Calculated properties

We ran DFT (LDA) on the (11-20) surface of hexagonal-diamond Ge (space group P63/mmc) (6.0 Å film, hydrogen-capped) (remark: doubtful: it includes the strain energy of another functional's geometry) and found that its surface energy relative to the bulk and H2 molecules is 0.300 J/m².
We ran DFT (LDA) on the elemental silicon-III (110) surface (7.1 Å film, hydrogen-capped) (remark: doubtful: it includes the strain energy of another functional's geometry) and found that its surface energy relative to the bulk and H2 molecules is -0.076 J/m².
When the SiGe (100) surface (space group No. 51) (9.9 Å film, hydrogen-capped) is calculated with DFT-PBE, the surface energy relative to the bulk and H2 molecules is 0.229 J/m².
We ran rev-vdW-DF2 on the 4H-carborundum (10-10) surface (8.0 Å film, hydrogen-capped) (remark: doubtful: it includes the strain energy of another functional's geometry) and found that its surface energy relative to the bulk and H2 molecules is 0.228 J/m².
We ran DFT-PBEsol on the (10-10) surface of SnGe (tin germanide) (space group No. 164) (11.1 Å film, hydrogen-capped) and found that its surface energy relative to the bulk and H2 molecules is 0.217 J/m².